DFT results

compound	symmetry	method	interband ε$_2$ at 0.5 eV	interband ε$_2$ at 0.75 eV	interband ε$_2$ at 1 eV	interband ε$_2$ at 1.25 eV	interband ε$_2$ at 1.5 eV	interband ε$_2$ at 2 eV
rhombohedral SbAs$_3$	R3m, no. 160	r2SCAN+rVV10	54	43	35	33	32	31